First-principles data

MoSi2 (space group I4/mmm) (0.2 at.% excess Si) was studied in r2SCAN + dilute-defect thermodynamics (remark: this method missed its lab check on diffusion in compounds; a lower path may exist; uses lower magnetic states in which it wasn't relaxed; may not be converged with the cell's size), where its effective activation energy at 300 °C of diffusion by the Mo vacancy, formation plus migration (in the basal plane) equals 5.85 eV and its effective activation energy at 300 °C of diffusion by the divacancy, formation plus migration (in the basal plane) equals 6.91 eV.